Computed values

Pt in place of Ni at the interface of NiGe(212) on Ge(001), 1.55×10¹⁴ per cm²
functional: r2SCAN
remark: the Fermi level reaches a band edge; an idealized interface; this method failed its lab check
shift of the electron barrier (doped less clean): -0.01 eV

Pt on a N-terminated diamond(110) substrate
functional: r2SCAN with HSE06 band edges
remark: this method failed its lab check
electron barrier: 2.02 eV
hole barrier: 3.28 eV

Pm-3m Fe4N(100) on Pnma Ba3GeO(010)
functional: r2SCAN+rVV10 with HSE06 band edges
remark: this method failed a lab check: a barrier's change between two metals on one substrate
electron barrier: 0.92 eV
hole barrier: -0.34 eV

TiGa3 on AlGaN2(10-10)
functional: r2SCAN
interface energy: 1.39 J/m²

PtSSe on Mo0.5W0.5S2
functional: r2SCAN+rVV10 with HSE06 band edges
remark: this method failed a lab check: barrier for holes
hole barrier from the lower sheet into the upper: -0.019 eV

P4̄m2 InGaAs₂(100) [zincblende (110)]/F4̄3m InAs(110) heterostructure
functional: HSE06
remark: not checked against measurements
valence offset (film less substrate): 0.03 eV
conduction offset (film less substrate): 0.33 eV

1T-TaS₂ contact to 1L-α-In₂Se₃ (tetrahedral In down)
functional: r2SCAN+rVV10 with HSE06 band edges
remark: this method failed a lab check: a barrier's change between two contacts, against spectra
electron barrier: 1.157 eV
hole barrier: 0.38 eV

Pmn21 Cu2MgSiSe4(010) on I-42d CuGaSe2(101)
functional: r2SCAN+rVV10 with HSE06 band edges
valence offset (film less substrate): -0.31 eV
conduction offset (film less substrate): 0.44 eV

HfO₂ covered by largely disordered Mg, with 4.5 interfacial O atoms per nm²
functional: r2SCAN
remark: a learned potential made the glass; this method failed its lab check
effective work function: 3.272 eV

Be₀.₈La₀.₂O₀.₆₇N₀.₂₉/4H-SiC
functional: dielectric-dependent PBE0
remark: a learned potential made the glass
computed insulator gap: 5.141 eV

film of P4₂/nmc HfO₂(100) on I23 Bi₁₂SiO₂₀(110)
functional: r2SCAN+rVV10
work of separation: 1.52 J/m²
shortest distance across: 2.10 Å
interface dipole: -0.04 eV

HfO₂ covered by V₃Be
functional: r2SCAN
remark: a learned potential made the glass; this method failed a lab check: effective work function on HfO₂
effective work function: 3.810 eV

amorphous Al0.7Y0.3O1.5 on monolayer WSe2
functional: dielectric-dependent PBE0
remark: a learned potential made the glass; this method failed its lab check
computed insulator gap: 6.578 eV

Fd-3m LuIr2(110) on P2/c Lu2WO6(001)
functional: r2SCAN+rVV10 with HSE06 band edges
remark: this method failed a lab check: a barrier's change between two metals on one substrate
electron barrier: 0.50 eV
hole barrier: 4.24 eV

BeO/4H-SiC
functional: r2SCAN
remark: a learned potential made the glass
insulator density: 2.383 g/cm³
insulator's optical permittivity: 2.650

Cr(110) on AlF3(11−20) (rhombohedral trifluoride structure)
functional: r2SCAN+rVV10 with HSE06 band edges
electron barrier: 3.33 eV